First-principles data

crystal & system & theory & remark & final-state (screening) part of the O 1s shift (relative to the substrate's own line) [eV] \\
\hline
hydroxylated w-ZnO(0001) with a bridging OH coverage of 5.6 nm⁻² & surface O atom (bonded to H and Zn, and to Al of the adsorbate; 0.6 Å above the adsorbate-free surface's top heavy atom; one of 2 alike) beside intact adsorbed AlCl3, adsorbate coverage of 0.92 per nm² & r2SCAN ΔSCF on r2SCAN+rVV10 geometries & its lab check passed, but had no case like this; the slab has an unscreened polarization field; partly dissociated, with a bond stretched by over 18%; at best metastable, as a reacted form is lower; a bond of the surface opens & 1.47 \\